Calculations on LuYAl₂O₆ (P4/mmm) with GGA-PBEsol yield a me* of 0.45 m0.
Calculations on NaLiBa2As2 (P-62m) with GGA-PBEsol yield a me* of 0.18 m0.
Calculations on ZnGe₃O₇ (C2) with GGA-PBEsol yield a me* of 0.26 m0.
With LDA, we obtain for Al₂AsSb (P-4m2) (remark: doubtful) a me* of 0.39 m0.
Calculations on Ga₂AlN₃ (P6₃mc) with GGA-PBEsol yield a me* of 0.22 m0.
Calculations on Rb₂LuAgI₆ (Fm-3m) (in the unit cell of K₂LuAgI₆) with PBE+D3 yield a me* of 0.22 m0.
With PBE+D3(BJ), we obtain for Mo₄S₅Se₃ (Cm) (remark: doubtful) a me* of 0.55 m0.
With PBE+D3(BJ), we obtain for Mo₄SSe₅Te₂ (P3m1) (biaxially strained by +1.6% in the (0001) plane) (remark: doubtful: the gap is so narrow that the bands may be inverted) a me* of 0.76 m0.